First-principles data

Formula; Symmetry; Functional; Remark; Excess enthalpy over a mechanical mixture of Cccm SrIn2S4 and Cccm SrAl2S4 [meV/atom]
SrAlInS4; No. 40; hybrid DFT (HSE06); doubtful: it includes the strain energy of another functional's geometry; 6.476